DFT results

Formula & Space group & Case & Method & Remark & Result \\
\hline
BiSbSTe$_2$ & - & freestanding sheet & PBE+D3 & doubtful: it includes the strain energy of another functional's geometry & E$_f$ -0.2 eV atom⁻¹ \\
ordered Cd$_{0.25}$Hg$_{0.25}$Zn$_{0.5}$Se$_{0.5}$Te$_{0.5}$ & Pmm2, orthorhombic & (1,1) superlattice & RPBE & doubtful: it includes the strain energy of another functional's geometry & E$_f$ -0.4 eV atom⁻¹ \\
ordered AlSe$_{0.5}$S$_{0.5}$ & - & freestanding sheet, two monolayers stacked with a 180° twist, selenium above sulfur & PW91 & doubtful & ionization energy 6.0 eV \\
KLaHfSnO$_6$ & P4mm, tetragonal & (1,1) superlattice & DFT-PBEsol & doubtful & m$_h$* (harmonic average over directions) 1.931 m₀ \\